Simulation summary

Q: What does r2SCAN with HSE06 band edges give for a bismuth-on-indium substitution (Bi_In) in InAl₃P₄ (space group P-43m, #215) (alloy with an ordered atomic arrangement) (remark: spin-orbit coupling matters here, and is left out; the host's gap may be too narrow)?
A: The E(2+/1+) - E_VBM is 0.65 eV, the E_CBM - E(2+/1+) is 1.75 eV, the E(1+/0) - E_VBM is 1.26 eV and the E_CBM - E(1+/0) is 1.14 eV.

Q: What does r2SCAN ΔSCF on r2SCAN+rVV10 geometries give for a surface O atom (bonded to H and 2 Hf, and to Ti of the adsorbate; 0.1 Å above the adsorbate-free surface's top heavy atom) beside the adsorbed product of the step O-H* + Ti(OiPr)4 → O-Ti(OiPr)3* + iPrOH on hydroxylated m-HfO₂(001) at a bridging OH coverage of 7.6 nm⁻² (areal coverage of 0.95 per square nanometer) (remark: its lab check passed, but had no case like this; the product may have lower forms)?
A: The BE(O 1s) relative to E_vac of the surface prior to adsorption (single-line experimental calibration) is 537.23 eV, the O 1s core-level shift with respect to the substrate line is 1.92 eV, the initial-state component of the O 1s binding energy shift with respect to the substrate line is 1.05 eV and the ΔBE_final(O 1s) vs. substrate peak is 0.87 eV.

Q: What does PBEsol ΔSCF on HSE06 geometries give for an N atom (bonded to 1 H at 1.01 Å, 1 Al at 1.91 Å and 2 Ga at 1.97 Å; bonded to the added H; 1.3 Å into the Al0.25Ga0.75N from the interface at the N face (000-1) of GaN) at interstitial H (charge +1; 2.3 Å into the Al0.25Ga0.75N from the interface at the N face (000-1) of GaN) in a stack of commensurately strained Al₀.₂₅Ga₀.₇₅N on (0001) GaN (remark: atoms' shifts narrowly missed their lab check; one small model of the interface; the alloy is an ordered stand-in)?
A: The N 1s binding energy shift with respect to the same atom without the defect is 1.13 eV, the N 1s ΔBE, initial-state part (with defect minus without, same atom) is 0.74 eV and the core-hole screening contribution to the N 1s shift with respect to the same atom in the absence of the defect is 0.39 eV.

Task: estimate the r2SCAN + transition-state theory with a kT/h prefactor result for O-vacancy defect near the interface of an amorphous SiO₂ film on amorphous InGaZnO₄ (0.8 Å into the amorphous InGaZnO4 from interface 1, total charge +2, reaction: among the atoms of H in the O vacancy + H on a nearby anion, a step that breaks Zn-O, Zn-O, O-H and Si-H and forms Ga-O, Zn-O, Zn-O, O-H and Si-H) (remark: one path at one site in one model; a more direct path may be much lower; an end point may not be fully relaxed; only one step of a longer route, starting from an intermediate; the reactants have a lower arrangement; not checked against measurements).
Answer: log10 of the ZPE-corrected forward rate constant in s⁻¹ at 125 °C 3.2 and log10 of the ZPE-corrected forward rate constant in s⁻¹ at 400 °C 7.4

Task: estimate the TASK result for a vacant Si site near the interface between a pseudomorphic Si₀.₅Ge₀.₅ layer and its Si(001) substrate (4.8 Å into the Si from interface 1, at a site bonded to 4 Si) (remark: one site in one model; shallow levels aren't counted).
Answer: thermodynamically stable charge state for EF at the Si₀.₅Ge₀.₅ valence band maximum 0.00 e and stable charge q at the Si₀.₅Ge₀.₅ conduction-band edge Fermi level position -2 e

Task: estimate the DD-PBE0 result for interstitial H in amorphous In-Hf-Zn oxide (In:Hf:Zn = 3:1:2) (145-atom sample no. 6, Fermi level at the conduction band minimum, against ½H2) (remark: a learned potential made the glass; not checked against measurements; includes a lasting rearrangement of the glass).
Answer: formation energy at the energetically preferred site for a hydroxyl beside a pair of trapped electrons, net charge -1 -1.16 eV

Task: estimate the LC-ωPBE-D3(BJ)/SMD//B3LYP-D4 result for the aqueous-solution reaction H₃PO₄ + Ga(NH₂)₂(NH₃)(NHGa(NH₂)₂(NH₃)) ⇌ P(O)(OH)₂(OGa(NH₂)₂(NH₃)) + Ga(NH₂)₃(NH₃), read left to right (undissociated solutes at 1 mol L⁻¹ in pure water, no explicit solvent molecules) (remark: checked against only a few measurements).
Answer: change in Gibbs energy on reaction at 25 °C -133.7 kJ mol⁻¹

Q: What does DD-PBE0 on HSE06 geometries give for a tantalum interstitial defect (Taᵢ) in alpha-aluminum(III) oxide (charge -1, spin 1, about C1 symmetry, nucleus: Ta with 5 O at 2.14 to 2.23 Å and 2 Al at 2.34 Å, part of the defect and with the most spin) (remark: transition-metal guests' couplings missed their lab check; this charge is never the stable one; the ground state is unsure; much of the isotropic part may be the PAW potential's error; the PAW potential made test molecules' isotropic parts too large; the orbital term is left out, and may be large; the isotropic part lacks core polarization)?
A: The Fermi contact term of the ¹⁸¹Ta hyperfine coupling is -299 MHz.

Q: What does DFT-r2SCAN give for Y-doped wurtzite ZnO with Y on 12.5% of cation sites and charge-compensating vacancies on 6.25% of cation sites (zero external stress, single Zn₃₉Y₆O₄₈ SQS cell, concerted ferroelectric switching via layered hexagonal geometry) (remark: the same calculation in r2SCAN+rVV10 missed its lab check; includes an atom's hop to another site; real films switch at far lower fields)?
A: The Ec (intrinsic, max. path slope, forward) is 16.6 MV/cm and the intrinsic Ec from the steepest slope of the path (backward) is 13.7 MV/cm.

Task: estimate the DFT-r2SCAN result for Mg on Al's site next to Y on Al's site in wurtzite AlN (space group P63mc) (in its lowest form at each charge) (remark: not checked against measurements).
Answer: lowest principal elastic dipole moment at charge -1 and EF = Ev (positive sign: defect expands the lattice) 10.4 eV, middle eigenvalue of the elastic dipole tensor, charge state -1, EF at the valence band maximum (positive for lattice expansion) 29.3 eV and maximum eigenvalue of the elastic dipole tensor Pij for q = -1 and EF = E_VBM (positive = expansive) 30.6 eV

Q: What does HSE06-D3(BJ)//r2SCAN+rVV10 give for the reaction Ta-O-H* + GaMe3 → Ta-O-GaMe2* + CH4 (next cycle's ligand exchange; following O-H* + TaCl5 → O-TaCl4* + HCl and then O-TaCl4* + H2O → O-TaCl3(OH)* + HCl and then O-TaCl3(OH)* + H2O → O-TaCl2(OH)2* + HCl and then O-TaCl2(OH)2* + H2O → O-TaCl(OH)3* + HCl and then O-TaCl(OH)3* + H2O → O-Ta(OH)4* + HCl; the grafted Ta is bonded to one O and one OH of the surface) on hydroxylated α-cristobalite SiO₂(101) (single silanols, 4.9 OH/nm²) (1.63 nm² surface cell) (remark: r2SCAN+rVV10 missed its lab check on barriers; other bonds change too)?
A: The intrinsic activation energy (adsorbed state to transition state) is 0.77 eV, the ΔETS (vs. separated reactants) is -0.21 eV and the reverse activation barrier Ea,r with respect to the adsorbed products is 1.68 eV.

Task: estimate the r2SCAN on r2SCAN+rVV10 geometries result for a Cl atom (in Cl2Ti; bonded to Ti; one of 2 alike) of the adsorbed product of the step TiCl3* → TiCl2* + Cl* (earlier: TiCl4 dissociates at its bond to Cl) on bare Pt(111) slab (areal coverage of 0.94 per square nanometer) (remark: the program warned about the relaxation's electronic state; the product may have lower forms).
Answer: Bader charge on Cl in the ground state -0.56 e, net Bader charge of the core-ionized chlorine atom, core-hole charge included 0.03 e and screening electrons gained by the adsorbate with the core hole (Bader count, which overstates charge transfer) 0.65

Q: What does DFT-HSE06 give for zirconium diffusing interstitially in 3C-carborundum (path: the lowest for long-range travel, charge +2) (remark: a change of spin could lower the barrier; a rival form or path lies close; not checked against measurements)?
A: The migration volume (positive if pressure raises the barrier) is 2.5 Å³, the minimum ∂Em/∂ε_biax over orientations, (001) plane, tensile strain positive is -58 meV/%, the biaxial strain sensitivity of the activation energy for migration, (001) plane, tension positive, signed maximum over orientations is -37 meV/%, the lower limit over orientations of the slope of hopping barrier versus tensile strain, uniaxial loading along [110] is -81 meV/% and the (∂Em/∂ε)_max over orientations, uniaxial stress along [110], tension positive is 42 meV/%.

Q: What does DFT-r2SCAN give for Hf in hcp Ru at the symmetric tilt grain boundary with boundary plane (10-12) and rotation axis [1-210] (area per solute atom of 0.69 nm²) (remark: only its sign was checked against measurements)?
A: The free-surface minus interface segregation energy per solute atom (Rice-Wang, negative = embrittling), with the solute at its as-cleaved surface site is -0.11 eV and the W_sep(segregated) − W_sep(clean), as-cleaved solute position is -0.03 J m-2.

Q: What does DFT-HSE06 give for a vanadium-on-tin substitution in rutile tin(IV) oxide (space group P4₂/mnm, #136) (charge 0, spin 1/2, about D2h symmetry, nucleus: O with 3 Sn at 2.05 to 2.06 Å, 3.63 Å from the atom with the most spin, mean of 4 alike)?
A: The ¹⁷O isotropic hyperfine coupling constant is -0.71 MHz, the ¹⁷O dipolar hyperfine coupling T (A∥ = a_iso + 2T) is -0.21 MHz, the ¹⁷O CQ is 6.74 MHz, the asymmetry of the EFG tensor is 0.13 and the N↑ − N↓ in the atom's Voronoi cell is 0.000 electrons.

Task: estimate the TASK result for interstitial O near the interface of orthorhombic HfO2(100) on amorphous SiO2 (0.1 Å into the orthorhombic HfO2 from interface 1, bonded to 1 Hf + 1 O at charge +1, bonded to 1 Hf + 1 Si at charge -2) (remark: one site in one model; a metastable level in HSE06; the same calculation in HSE06 missed its lab check).
Answer: defect charge transition energy (0/-1) above the valence band edge of orthorhombic HfO₂ 1.74 eV and defect charge transition energy (-1/-2) above the valence band edge of orthorhombic HfO₂ 0.60 eV